Simulation summary

Within detailed balance with unit sticking on r²SCAN+rVV10//rev-vdW-DF2, CH3I on a C54 TiSi2(131) surface terminated by both Si and Ti atoms (indexed with a < b < c) (remark: the same calculation in rev-vdW-DF2 missed its lab check on binding energies) is found to have a log10 of the rate constant for desorption in s⁻¹ at 200 °C of 3.7, a log10 of the rate constant for desorption in s⁻¹ at 300 °C of 5.6 and a log10 of the rate constant for desorption in s⁻¹ at 400 °C of 7.0.
Al(iPr-amd)Cl2 adsorbed on Al/Cu-terminated θ-CuAl2(101) (iPr-amd: N,N'-diisopropylacetamidinate) was studied in detailed balance with unit sticking on r²SCAN+rVV10//rev-vdW-DF2 (remark: the same calculation in rev-vdW-DF2 missed its lab check on binding energies), where its log10 of the rate constant for desorption in s⁻¹ at 200 °C equals 5.9, its log10 of the rate constant for desorption in s⁻¹ at 300 °C equals 8.3 and its log10 of the rate constant for desorption in s⁻¹ at 400 °C equals 9.9.
PF3 on the Si-terminated (110) surface of Mo5Si3 was studied in detailed balance with unit sticking on rev-vdW-DF2 (remark: this method missed its lab check on binding energies), where its log10 of the rate constant for desorption in s⁻¹ at 200 °C equals 4.4, its log10 of the rate constant for desorption in s⁻¹ at 300 °C equals 6.5 and its log10 of the rate constant for desorption in s⁻¹ at 400 °C equals 7.9.
Ni(dmap)2 adsorbed on Ni/Si-terminated NiSi(010) (axes b < a < c) (dmap: 1-dimethylamino-2-propoxide) was studied in detailed balance with unit sticking on RPBE//rev-vdW-DF2 (remark: the same calculation in rev-vdW-DF2 missed its lab check on binding energies; some starts fell apart, so it may be short-lived; may include a sideways shift of the top layer, which this method favours), where its log10 of the rate constant for desorption in s⁻¹ at 200 °C equals 1.4, its log10 of the rate constant for desorption in s⁻¹ at 300 °C equals 4.2 and its log10 of the rate constant for desorption in s⁻¹ at 400 °C equals 6.1.
Hhfac adsorbed on Rh(100) (Hhfac: hexafluoroacetylacetone (enol)) was studied in detailed balance with unit sticking on optB88-vdW//rev-vdW-DF2 (remark: the same calculation in rev-vdW-DF2 missed its lab check on binding energies), where its log10 of the rate constant for desorption in s⁻¹ at 200 °C equals -6.8, its log10 of the rate constant for desorption in s⁻¹ at 300 °C equals -2.3 and its log10 of the rate constant for desorption in s⁻¹ at 400 °C equals 0.9.
Al(CH3)Cl2 on the Al-terminated (100) surface of NiAl was studied in detailed balance with unit sticking on optB88-vdW//rev-vdW-DF2 (remark: the same calculation in rev-vdW-DF2 missed its lab check on binding energies), where its log10 of the rate constant for desorption in s⁻¹ at 200 °C equals -10.1, its log10 of the rate constant for desorption in s⁻¹ at 300 °C equals -5.4 and its log10 of the rate constant for desorption in s⁻¹ at 400 °C equals -2.1.
Within detailed balance with unit sticking on rev-vdW-DF2, Al(C2H5)2Br* on Al-terminated D0₂₃ (tI16) ZrAl3(110) (remark: this method missed its lab check on binding energies; some starts fell apart, so it may be short-lived) is found to have a log10 of the rate constant for desorption in s⁻¹ at 200 °C of 0.3, a log10 of the rate constant for desorption in s⁻¹ at 300 °C of 3.3 and a log10 of the rate constant for desorption in s⁻¹ at 400 °C of 5.4.
Within detailed balance with unit sticking on optB88-vdW//rev-vdW-DF2, CH3NCCH2* on Al/Cu-terminated η2-CuAl(001), Miller indices in the b < c < a setting (remark: the same calculation in rev-vdW-DF2 missed its lab check on binding energies) is found to have a log10 of the rate constant for desorption in s⁻¹ at 200 °C of -11.1, a log10 of the rate constant for desorption in s⁻¹ at 300 °C of -5.9 and a log10 of the rate constant for desorption in s⁻¹ at 400 °C of -2.2.
Al(EtCp)I2 adsorbed on Al-terminated Ni2Al3(10-11) was studied in detailed balance with unit sticking on r²SCAN+rVV10//rev-vdW-DF2 (remark: the same calculation in rev-vdW-DF2 missed its lab check on binding energies; an adsorbate's ring lies on the surface, and has nearly left its metal; some starts fell apart, so it may be short-lived), where its log10 of the rate constant for desorption in s⁻¹ at 200 °C equals -12.1, its log10 of the rate constant for desorption in s⁻¹ at 300 °C equals -6.8 and its log10 of the rate constant for desorption in s⁻¹ at 400 °C equals -3.1.
Within detailed balance with unit sticking on r²SCAN+rVV10//rev-vdW-DF2, adsorbed CH3Br on ZrSi2(021) (axes c < a < b) with Si termination (remark: the same calculation in rev-vdW-DF2 missed its lab check on binding energies) is found to have a log10 of the rate constant for desorption in s⁻¹ at 200 °C of 9.6, a log10 of the rate constant for desorption in s⁻¹ at 300 °C of 10.5 and a log10 of the rate constant for desorption in s⁻¹ at 400 °C of 11.1.
Within detailed balance with unit sticking on RPBE//rev-vdW-DF2, F adatom on Co/Si-terminated CoSi2(110) (remark: the same calculation in rev-vdW-DF2 missed its lab check on binding energies) is found to have a log10 of the rate constant for desorption in s⁻¹ at 200 °C of -34.0, a log10 of the rate constant for desorption in s⁻¹ at 300 °C of -25.6 and a log10 of the rate constant for desorption in s⁻¹ at 400 °C of -19.6.
N2H4(ads) on Ir(100) was studied in detailed balance with unit sticking on RPBE//rev-vdW-DF2 (remark: the same calculation in rev-vdW-DF2 missed its lab check on binding energies), where its log10 of the rate constant for desorption in s⁻¹ at 200 °C equals 7.3, its log10 of the rate constant for desorption in s⁻¹ at 300 °C equals 9.0 and its log10 of the rate constant for desorption in s⁻¹ at 400 °C equals 10.2.
Within detailed balance with unit sticking on r²SCAN+rVV10//rev-vdW-DF2, CH3CH2CH3 adsorbed on Pt(111) (remark: the same calculation in rev-vdW-DF2 missed its lab check on binding energies) is found to have a log10 of the rate constant for desorption in s⁻¹ at 200 °C of 9.5, a log10 of the rate constant for desorption in s⁻¹ at 300 °C of 10.4 and a log10 of the rate constant for desorption in s⁻¹ at 400 °C of 11.1.
adsorbed Al(Me-amd)(C2H5)2 on RhAl(110) with Al/Rh termination (Me-amd: N,N'-dimethylacetamidinate) was studied in detailed balance with unit sticking on rev-vdW-DF2 (remark: this method missed its lab check on binding energies), where its log10 of the rate constant for desorption in s⁻¹ at 200 °C equals 2.3.
Zn(C2H5)2(ads) on W(110) was studied in detailed balance with unit sticking on r²SCAN+rVV10//rev-vdW-DF2 (remark: the same calculation in rev-vdW-DF2 missed its lab check on binding energies; some starts fell apart, so it may be short-lived), where its log10 of the rate constant for desorption in s⁻¹ at 200 °C equals -6.3, its log10 of the rate constant for desorption in s⁻¹ at 300 °C equals -2.3 and its log10 of the rate constant for desorption in s⁻¹ at 400 °C equals 0.6.
Within detailed balance with unit sticking on r²SCAN+rVV10//rev-vdW-DF2, SiH2F2(ads) on Ti5Si3(0001) with Si/Ti termination (remark: the same calculation in rev-vdW-DF2 missed its lab check on binding energies; run without spin, with rev-vdW-DF2's change with spin added; the program warned about an electronic state) is found to have a log10 of the rate constant for desorption in s⁻¹ at 200 °C of -9.4, a log10 of the rate constant for desorption in s⁻¹ at 300 °C of -4.8 and a log10 of the rate constant for desorption in s⁻¹ at 400 °C of -1.5.